DFT results

compound & system & theory & remark & penetration of the Fermi level into the conduction band [eV] \\
\hline
Si-doped AlAs (F-43m, 3.4×10²⁰ cm⁻³, 1.56% of Al sites substituted) & periodic array of neutral dopants, at the undoped r2SCAN lattice, no spin-orbit coupling & LAK on r²SCAN geometries & not checked against measurements & 0.172 \\